Calculated properties

r2SCAN+rVV10 predicts that the band of the bend of OH bonded to Si (5 modes per cell) at the reacting site after the step O-H* + MoO2Cl2 → O-MoO2Cl* + HCl on OH-functionalized 4H-SiC(0001) with one group per top-layer Si atom (1.0 nm² per periodic cell) (remark: an idealized termination; the product may have lower forms) has an intensity-weighted average harmonic wavenumber of 984 1/cm and a harmonic band position after H → D exchange of 730 1/cm.
LAK on r2SCAN geometries gives an O atom (bonded to 1 In and 2 Ga; 2.73 Å from the defect) at an O vacancy holding two H (charge +2; as one H on metal and a hydroxyl; the missing O was bonded to 2 In, 1 Ga and 1 Zn; nearest metals Zn at 2.0 Å, In at 2.2 Å, In at 2.3 Å, Ga at 2.5 Å and In at 3.4 Å) in amorphous InGaZnO_x (In/Ga/Zn molar ratio 1/2/1) (remark: such values missed their lab check; a learned potential made the glass) a ¹⁷O quadrupole coupling constant (C_Q) of 5.38 MHz.
PBEsol on r2SCAN geometries gives Na diffusion by exchange with a vacancy in Ti2CN in I41/amd (ordered compound, not a random alloy, X_Ti–V_Ti pair (X = migrating atom)) (remark: not checked against measurements; activation energies built on it missed their lab check) a 3D migration barrier of 4.30 eV and a highest transition-state energy among the impurity hops, referenced to the ground-state impurity–vacancy complex of 3.13 eV.
rev-vdW-DF2//r2SCAN+rVV10 gives the reaction YCl3(py)* + 3 H* (on O) → Y vacancy holding 3 H + YCl3(py)(g) (py = pyridine) at a top Y atom (originally bonded to 5 O) on bare bixbyite Y2O3(111) (1.94 nm² cell) (remark: not checked against measurements; a state may be metastable) an E_des of the etch product of 5.91 eV.
HSE06 gives Co substituting for Hf in hafnon (HfSiO4) (charge +1, spin 3, about C1 symmetry, nucleus: O with 1 Si at 1.67 Å and 1 Hf at 2.15 Å, 2.86 Å from the atom with the most spin) (remark: a lower, rearranged state exists; the ground state is unsure) a p-orbital spin population in the atom's PAW sphere of 0.610 electrons.
ωB97M-V/SMD//B3LYP-D4 predicts that the third transition state in the aqueous cleavage of the Si-Si bond of SiH2F-SiH3 (a cluster model of silicon) by F⁻ with NH4⁺ (3 further explicit waters, etchant at 1 mol/L, its parts already together, associative path; at this point: 2 H transfers) has an IAO atomic charge at the Si centre of 1.45 e and a partial charge on the leaving silicon from intrinsic atomic orbital analysis of -0.02 e.
LAK on r2SCAN geometries gives an O atom (neighbours Zn at 1.95 Å (which has 4 O), Zn at 1.99 Å (4 O), Zn at 2.06 Å (4 O), In at 2.22 Å (4 O); 2.88 Å from the defect) at an O vacancy with one H 3.9 Å away (charge 0; as H on metal; the missing O was bonded to 1 In and 3 Zn; the metals nearest to the vacant site are In at 1.9 Å, Zn at 1.9 Å, In at 2.4 Å, In at 2.6 Å and Zn at 3.2 Å) in a-In-Zn-O (cation ratio In:Zn = 1:2) (remark: not checked against measurements; a learned potential made the glass; it may ionize in a larger cell; this form is never the stable one in HSE06) an isotropic ¹⁷O hyperfine constant a_iso of -46.2 MHz, a ¹⁷O HFC tensor principal value of least magnitude of -36.9 MHz, a ¹⁷O hyperfine tensor eigenvalue of second-largest magnitude of -37.3 MHz and a largest-magnitude principal value of the ¹⁷O hyperfine tensor of -64.5 MHz.
r2SCAN ΔSCF predicts that Ta substituting for Ga in CuAu-type In0.5Ga0.5As (In and Ga in alternate (001) planes (the real alloy is mostly random), charge +2, atom: Ga with 4 As at 2.46 to 2.56 Å, 4.2 Å from the defect) (remark: such values missed their lab check, which had only other elements; one k-point can split like atoms by about 0.3 eV) has a Ga 2p core-level shift (CLS) referenced to the ideal bulk crystal of 0.46 eV, an initial-state component of the gallium 2p XPS chemical shift, referenced to the defect-free host of 0.48 eV and a screening contribution to the Ga 2p binding-energy shift with respect to the pristine crystal of -0.02 eV.
rev-vdW-DF2 predicts that the band of the Hf-O stretch of OH bonded to Hf (one mode per cell) at the reacting site after the step O-H* + RuCp2 → O-Ru(C5H5)* + CpH on OH-covered monoclinic HfO2(-111) (2.3 terminal OH nm⁻², 2.3 bridging OH nm⁻²) (1.3 nm² per periodic cell) (remark: the product may have lower forms) has an avg. bond length (stretching bonds) of 2.041 Å.
r2SCAN gives a pair made of F substituting for O and H at an interstitial site in rhombohedral AlLaO3 in R-3c (charge state 0, C1 symmetry) a H-Al bond distance at the defect in the 80-site cell with one k-point of 1.880 Å, a F-Al bond distance at the defect in the 80-site cell with one k-point of 1.886 Å and a total spin magnetic moment of 0 μ_B.
rev-vdW-DF2 gives the reaction IrF* → Ir* + F* on Si-terminated IrSi(011) (axes b < a < c) precovered with 5.1 F per nm² (slab cell with a surface area of 1.57 nm²) (remark: this method missed its lab check on clean surfaces' barriers; the surface itself rearranges; the clean surface's value is doubtful) a difference in gas-referenced transition-state energy between the covered and clean surfaces (covered − clean) of 0.33 eV.
RPBE on r2SCAN geometries gives P_Ni substitutional defect in amorphous Ni50Ta50 (site-averaged) (remark: not checked against measurements; a learned potential made the glass; only 2 sites gave a value) an E_sub (vs. bulk P and bulk Ni) of -0.87 eV.
PBEsol on HSE06 geometries gives Tc substituting for Zr in monoclinic ZrO2 in P21/c (charge +1, spin 1, about C1 symmetry, nucleus: Zr with 7 O at 2.04 to 2.28 Å, 3.43 Å from the atom with the most spin) (remark: hardly checked against measurements for such a metal; the isotropic part lacks core polarization) a ⁹¹Zr anisotropic hyperfine coupling constant b (A∥ = a + 2b) of -0.91 MHz.
r2SCAN gives Si hopping between interstitial positions in VN in P-6m2 a Bader charge on Si at the saddle point of 2.10 e, a μ(Si) at the transition state of 0 μ_B, a relaxation volume at the saddle point of 18.0 Å^3, a d_min(Si-N) at the TS of 1.64 Å and a d_min(Si-V) at the TS of 2.04 Å.
optB86b-vdW on r2SCAN geometries predicts that Cd at an interstitial site in TaB2 in P6/mmm (remark: not checked against measurements; it pushes an atom of B off its site) has a solution energy of Cd relative to bulk Cd of 11.07 eV.
HSE06 on r2SCAN+rVV10 geometries gives perovskite SrZrO3 with 2 N for O and 1 O vacancy in 8 formula units (lowest arrangement found, stress-free, space group P1) (remark: not checked against measurements) a calculated VBM–CBM gap of 3.6 eV.
r2SCAN+rVV10 + transition-state theory with a kT/h prefactor predicts that a Ge dangling bond (backed by three Si) near the interface of SiO2 on relaxed Si0.75Ge0.25(001) (0.5 Å into the Si0.75Ge0.25 from interface 2, total charge 0, reaction: Ge• + HF → Ge-F + H) (remark: one path at one site in one model; the released atom ends up bonded, not free; the products have a lower arrangement; not checked against measurements) has a common logarithm of the zero-point-corrected back-reaction rate in s⁻¹ at 125 °C of -2.6 and a common logarithm of the zero-point-corrected back-reaction rate in s⁻¹ at 400 °C of 4.0.
PBEsol on r2SCAN geometries predicts that vanadium diffusion by exchange with a vacancy in AlRh in Pm-3m (occupying the Al lattice site, associated with a missing Al atom) (remark: not checked against measurements; activation energies built on it missed their lab check) has a 3D migration barrier of 2.90 eV and a highest transition-state energy among the impurity hops, referenced to the ground-state impurity–vacancy complex of 2.90 eV.
PBEsol ΔSCF on r2SCAN+rVV10 geometries gives a C atom (bonded to 3 H and C; 2.3 Å above the adsorbate-free surface's top heavy atom) of intact adsorbed SiH2(NEt2)2 on beta-Si3N4 (0001) (clean surface) (surface concentration Γ = 0.67 nm⁻²) (remark: not checked against measurements; the surface is metastable, as it has a lower form; partly dissociated, with a bond stretched by over 18%; at best metastable, as a reacted form is lower) a core-level C 1s binding-energy shift relative to C bonded to 3 H and C in gaseous SiH2(NEt2)2 of -0.26 eV.
PBEsol on HSE06 geometries gives a pair made of C substituting for O and W substituting for Hf in ordered Hf0.5Zr0.5O2 in Pc (polar orthorhombic phase, Hf and Zr in alternate (001) planes, charge -1, spin 1/2, on the O site with 1 Hf and 2 Zr at a mean 2.11 Å, about C1 symmetry, nucleus: C with 1 W at 1.79 Å and 2 Zr at 2.15 to 2.22 Å, part of the defect, 1.79 Å from the atom with the most spin) a ¹³C Fermi contact term a of -9.94 MHz, a dipolar part of the ¹³C hyperfine interaction, (A∥ − A_iso)/2 of 3.08 MHz and a Voronoi spin population of the atom of -0.032 electrons.
LAK on r2SCAN geometries predicts that an O atom (bonded to 2 In and 2 Zn; 3.42 Å from the defect) at an O vacancy holding one H (charge +1; as H on metal; the missing O was bonded to 3 In; nearest metals In at 2.0 Å, In at 2.3 Å, In at 2.4 Å, In at 3.1 Å and In at 3.2 Å) in amorphous In-Zn oxide (In:Zn = 2:1) (remark: such values missed their lab check; a learned potential made the glass; the structure isn't a minimum in HSE06) has a ¹⁷O quadrupole coupling constant (C_Q) of -1.92 MHz.
HSE06 gives a pair made of Li substituting for Ga and an O monovacancy in beta-Ga2O3 in C2/m (mean bond lengths 2.00 Å to the 6 O neighbours of the Ga site and 1.87 Å to the 3 Ga neighbours of the O site, net magnetization 1 μB at charge -1 and 0 μB at charge -2, metastable configuration of charge -1) (remark: one charge is never the lowest (negative U); such barriers missed their lab check, and real ones can be far lower) a classical electron-capture energy barrier from the crossing of the configuration-coordinate curves, initial charge -1 of 0.01 eV and a nonradiative electron capture barrier in the Marcus approximation, charge state -1 before capture of 0.02 eV.
r2SCAN on r2SCAN+rVV10 geometries gives γ-InSe in space group R3m with Si on 3.12% of its In sites, N(Si) = 5.3×10²⁰ cm⁻³ (bulk layered crystal, periodic array of neutral dopants, site beside 3 Se and 1 In (in its layer's upper half, along z), at the undoped r2SCAN+rVV10 lattice, site symmetry 3m) (remark: the same calculation in HSE06 missed its lab check; another form is close in energy, and other methods may prefer it) a Δm*_opt/m*_opt due to SOC (rigid-band undoped host, same electron count) of 1 %.
DD-PBE0 on HSE06 geometries gives Cd on C's site in C in Fd-3m (charge 0, spin 1, about C3v symmetry, nucleus: Cd with 12 C at 1.89 to 2.57 Å, part of the defect, 1.92 Å from the atom with the most spin) a Voronoi spin population of the atom of 0.222 electrons.
r2SCAN predicts that an O atom (bonded to 2 In and 1 Ga at 1.88 to 2.28 Å) in amorphous InGaZnO_x (In/Ga/Zn molar ratio 3/2/1) (quenched sample no. 5, free of defects) (remark: such values missed their lab check; a learned potential made the glass) has a ¹⁷O quadrupole coupling constant (C_Q) of 5.34 MHz and an asymmetry η_Q of the quadrupole coupling tensor of 0.53.
DD-r2SCAN predicts that a pair made of substitutional Ga and substitutional Sn in Si (total magnetic moment 1 μB for q = 0 and 0 μB for q = -1) (remark: the pair isn't bound at some charges; from an extrapolated curve; such values missed their lab check) has an energy released on relaxing charge state 0 from the equilibrium geometry of charge state -1 to its own of 0.10 eV and a Huang–Rhys factor for lattice relaxation after the charge-state change -1 → 0, evaluated in charge state 0 of 4.5.
DD-r2SCAN gives a pair made of Ga substituting for Ge and Si substituting for Ge in tetragonal GeO2 (lowest-energy configuration for each charge state) (remark: the supercell may bias an open shell's anisotropy; not checked against measurements) a formation energy sensitivity to equibiaxial tensile strain in the (001) plane for the defect with charge 0, ∂E_form/∂ε of -1 meV/% and a ∂E_form/∂ε for [100] uniaxial loading with free lateral relaxation, tensile strain positive, charge 0 of 0 meV/%.
r2SCAN+rVV10 gives the etch step (*O)SiF3 + Cl2(g) → *OCl + SiClF3(g) (Cl2 breaking the last Si-O back bond; once the site has reacted with 2 HF) on α-cristobalite SiO2(101) with 4.9 NH2 per nm² (A_cell = 1.63 nm²) (remark: the surface is metastable, as it has a lower form; charges from the smooth valence density) a Bader effective charge of the reacting Si atom at the reaction's saddle point of 3.21 e and a Bader effective charge of the reacting O atom at the reaction's saddle point of -1.13 e.
r2SCAN+rVV10 gives a neutral P atom on N's site in GaN(0001):H (H-covered to 0.75 monolayer, 1.05 nm² periodic surface cell) (remark: this method missed its lab check; includes a rearrangement of the surface) a segregation energy to the 4th atomic layer from the 6th (negative = energetically favored) of -0.28 eV.
r2SCAN+rVV10 gives a short-circuited Ag(001)/PbZr0.5Ti0.5O3(001)/Ag(001) capacitor with a tetragonal P4mm film (16 cation planes thick, ending in (Zr,Ti)O2 below and PbO above, ordered alloy, fcc Ag strained to fit the film, single domain, polarized toward the top interface, planes counted from the interface that the polarization points away from) (remark: not checked against measurements) a DOS(E_F) of cation plane 1 of 0.0079 per eV per cation, a DOS(E_F) of cation plane 2 of 0.00095 per eV per cation, a DOS(E_F) of cation plane 3 of 0.00049 per eV per cation, a DOS(E_F) of cation plane 4 of 1.6e-05 per eV per cation, a DOS(E_F) of cation plane 5 of 2.5e-05 per eV per cation and a DOS(E_F) of cation plane 6 of 4.3e-07 per eV per cation.
HISS predicts that Os on Zn's site in wurtzite ZnO in P63mc (net spin 2 μB at charge +2 and 3 μB at charge +1, in a metastable form at charge +2) (remark: a lower electronic state was found; the spin is unsure; such values missed their lab check) has a vertical photoionisation energy for electron release from charge state +1 of 2.31 eV and a vertical optical emission energy, defect to valence band, charge +1 before capture of 1.15 eV.
rev-vdW-DF2//r2SCAN+rVV10 predicts that the reaction NH3(g) + Cl* → NH2* + HCl(g) (exchange with a surface group; the molecule's H atom bonds to the surface group's Cl atom, and the rest of the molecule stays on the surface) at a surface In atom on otherwise H-covered InN(0001) (H on three top atoms in four, a neighbouring In bears H, 1.30 nm² cell) (remark: not checked against measurements) has an adsorption energy prior to reaction, negative for binding of -1.62 eV and an E_rxn (separated products vs. separated reactants) of 0.75 eV.